Formula; Case; Functional; Remark; Quadrupole coupling C_Q of ¹⁷O [MHz]
amorphous phase of InGaZnO4 (270 K/ps quench); "O atom (bonded to 1 In and 2 Ga; 3.01 Å from the defect) at an O vacancy holding one H (charge +1; as H on metal; the missing O was bonded to 1 In, 1 Ga and 2 Zn; nearest metals Ga at 1.9 Å, Zn at 2.4 Å, Zn at 2.5 Å, In at 2.8 Å and Ga at 3.3 Å)"; LAK on r2SCAN geometries; "such values missed their lab check; a learned potential made the glass"; 4.69